Calculated properties

GGA-PBEsol gives the (010) surface plane of TiNbGe2 in Cmmm (4.7 Å slab) a near-Fermi-level density of states (DOS, window half-width ≈ 0.2 eV) of 0.708 states/eV per atom.
GGA-PBE predicts that the (100) surface plane of η2-AlCu (15.9 Å slab) has a near-Fermi-level density of states (DOS, window half-width ≈ 0.2 eV) of 0.261 states/eV per atom.
GGA-PBE predicts that a (100) film of TaW (about 8 Å thick) has a near-Fermi-level density of states (DOS, window half-width ≈ 0.2 eV) of 1.037 states/eV per atom.
PW91 predicts that the (100) surface of LuNi2B2C in I4/mmm (5.1 Å film) has a near-Fermi-level density of states (DOS, window half-width ≈ 0.2 eV) of 0.519 states/eV per atom.